Calculated properties

## AlSb [F-43m], γ-line for a rigid shift of 1/6[11-2] on the (111) plane, slip between the narrowly spaced planes (glide set), biaxial in-plane strain of −2%
LDA on r2SCAN geometries results
remark: not checked against measurements
unstable stacking energy, atoms relaxed only perpendicular to the fault plane: 1188 mJ/m²
GSFE at full slip (normal relaxation only): 17.1 mJ/m²